First-principles data

* Co(0001) deposited on LaAlO3(10−14) (rhombohedral perovskite type): r2SCAN+rVV10 (remark: this method failed a lab check: a work of adhesion's change between two substrates) W_sep 1.42 J m⁻², metal–substrate work of adhesion W_a (not exceeding 2σ_metal) 1.42 J m⁻², Young–Dupré contact angle 116 degrees